Calculated properties

Calculations on hexagonal Hf4GaC2Bi (P-6m2, no. 187) with DFT (r2SCAN) yield a Hf 5d electron count per atom (filled states) of 3.0, a Ga 4s electron count per atom (filled states) of 1.2, a mean energy of the filled gallium 4s states measured from the Fermi level of -6.05 eV, a Ga 4p electron count per atom (filled states) of 2.2, a mean energy of the filled gallium 4p states measured from the Fermi level of -2.26 eV and a C 2p electron count per atom (filled states) of 3.3.